Simulation summary

r2SCAN+rVV10 gives Ca1 Mg2 Se3 (space group P$\bar{3}$m1) (temperature: 300, grain: 20) a r2SCAN Boltzmann-transport lattice thermal conductivity κ$_{l}$ along the best-conducting direction at 300 K of 6.39 W m⁻¹ K⁻¹, a r2SCAN-BTE orientationally averaged lattice thermal conductivity at 300 K in the isotopically pure limit of 6.03 W m⁻¹ K⁻¹, a τ$_{4ph}$⁻¹/τ$_{tot}$⁻¹ for heat-carrying modes (r2SCAN-BTE, T = 300 K) of 11.3 %, a phonon mean free path at which the normalized cumulative κ$_{L}$ reaches 0.5 (BTE with r2SCAN, T = 300 K) of 19.1 nm, a BTE-calculated LTC along the a axis at 300 K using r2SCAN of 5.55 W m⁻¹ K⁻¹ and a b-axis lattice thermal conductivity at 300 K from the Boltzmann transport equation with r2SCAN of 5.55 W m⁻¹ K⁻¹.
r2SCAN+rVV10 gives a (101)-oriented surface of defect chalcopyrite HgGa$_{2}$Se$_{4}$ a surface energy per unit area of 0.5 J/m².
r2SCAN meta-GGA predicts that Ca1 O8 Sn3 Zn1 (space group P6$_{3}$mc) has a shear modulus G of 44 GPa and a modulus of elasticity of 109 GPa.
HSE06, with r2SCAN's spin-orbit correction gives tetragonal YOF (space group P4/nmm) a calculated photodiode band gap of 6.64 eV.
r2SCAN+rVV10 predicts that a (001)-oriented surface of As3 Bi4 Te1 (space group Pm) has a surface energy per unit area of 0.4 J/m².
r2SCAN+rVV10 gives Fe5 Sn3 Ti3 Zn1 (space group P3m1) a bulk modulus B of 130 GPa.
r2SCAN+rVV10 gives the (102) surface of TaWSi4 (space group P4/mmm) a surface energy per unit area of 2.6 J/m².
r2SCAN meta-GGA gives As1 Cd1 In1 Mg1 Se2 (space group R3m) a V/N of 26 Å^3/atom.
r2SCAN meta-GGA gives the (110) surface of MgSiBP3 (space group Cc) (remark: may be polar) a surface energy per unit area of 0.9 J/m².
G₀W₀@r2SCAN predicts that Al3 Ir2 (space group P$\bar{4}$c2) (start: r²SCAN) has an excited-electron lifetime at 2 eV from one-shot GW of 12.0 fs, a G0W0 electron inelastic scattering length at 2 eV of 5.6 nm, a quasihole lifetime at 2 eV from one-shot GW of 5.8 fs, a G0W0 hole inelastic mean free path at 2 eV of 0.9 nm and a G0W0 electron inelastic scattering length at 5 eV of 2.0 nm.
r2SCAN+D4 predicts that WO2(SeO3) (space group P21/c) has a bulk modulus B of 50 GPa.
DFT (PBEsol) gives Ge1 Ti2 (space group I4/mmm) a V/N of 16 Å^3/atom.
r2SCAN meta-GGA predicts that C1 Hf3 Sc2 Si3 (space group P6$_{3}$/mcm) has a bulk modulus B of 135 GPa.
DFT (PBEsol) gives Sc7As5Te2 (space group R-3m) a density of 5.33 g/cm³, an E$_{hull}$ (compound itself excluded from the hull) of 0 meV/atom and a density of states at the Fermi energy of 0.24 per eV per atom.
r2SCAN meta-GGA predicts that Ga1 Ge4 Re1 Ru2 (space group P$\bar{4}$n2) (temperature: 300) has a r2SCAN Boltzmann-transport lattice thermal conductivity κ$_{l}$ along the best-conducting direction at 300 K of 2.21 W m⁻¹ K⁻¹, a r2SCAN-BTE orientationally averaged lattice thermal conductivity at 300 K in the isotopically pure limit of 2.02 W m⁻¹ K⁻¹, a τ$_{4ph}$⁻¹/τ$_{tot}$⁻¹ for heat-carrying modes (r2SCAN-BTE, T = 300 K) of 13.9 %, a phonon mean free path at which the normalized cumulative κ$_{L}$ reaches 0.5 (BTE with r2SCAN, T = 300 K) of 21.8 nm, a BTE-calculated LTC along the a axis at 300 K using r2SCAN of 2.21 W m⁻¹ K⁻¹ and a b-axis lattice thermal conductivity at 300 K from the Boltzmann transport equation with r2SCAN of 2.21 W m⁻¹ K⁻¹.
r2SCAN+U gives Hg2 Ni3 O8 W1 (space group P4$_{3}$32) (remark: the magnetic order is undecided) a max. atomic moment of 1.68 μ_B, a magnetisation μ$_{0M}$ of 0.14 T and an energy advantage of parallel spin alignment over the best alternative arrangement of 0.0 meV per magnetic atom.
r2SCAN meta-GGA gives cubic perovskite CaNiH$_{3}$ a density of 3.94 g/cm³, an E$_{hull}$ (compound itself excluded from the hull) of -23 meV/atom and a density of states at the Fermi energy of 0.16 per eV per atom.
Boltzmann equation in PET-MAD, on a structure that the potential relaxed and DFT didn't predicts that Rh1 Ru3 Sb9 Te3 (space group R3) (temperature: 300, grain: 50) has a direction-averaged κ$_{L}$ for 50 nm grains at 300 K from the phonon BTE with an MLIP of 3.19 W m⁻¹ K⁻¹.
r2SCAN meta-GGA predicts that Ti6Ge2N9 (space group P-3m1) has a minimum plasma energy over polarizations of 0.11 eV, a second-highest principal plasma energy divided by the highest of 1, a solar absorption efficiency of a flat surface of 41 %, a luminous transmittance in daylight (10 nm film) of 80 %, a negative of the ratio of the real to the imaginary part of the permittivity at 800 nm of 4.02 and a R(800 nm) of 86 %.
TASK predicts that NaBaMgGaS4 (space group I-4) has a calculated direct–fundamental bandgap difference (TASK) of 0.32 eV.
r2SCAN meta-GGA predicts that a (110)-oriented surface of pyrochlore Sc$_{2}$Si$_{2}$O$_{7}$ has a surface energy per unit area of 1.4 J/m².
r2SCAN meta-GGA gives VCr3B8 (space group Cm) a formation energy per atom of -0.4 eV atom⁻¹.
evGW0 from r2SCAN predicts that Ge3SiO8 (space group P21/c) has a minimum direct band gap (evGW0) of 5.52 eV.
r2SCAN+rVV10 predicts that Be3 P2 (space group Pmma) has a formation energy per atom of -0.3 eV atom⁻¹.